According to DFT-r2SCAN, Sr$_{2}$Sb$_{2}$O$_{7}$ (Cmc2$_{1}$, No. 36) has a density of 5.721 g/cm³, a mean distance to the nearest neighbour of 2.046 Å, a lattice constant a of 3.964 Å, a lattice constant b of 27.35 Å, a lattice constant c of 5.684 Å and a mean distance from Sb to its 6 nearest neighbours of 1.999 Å.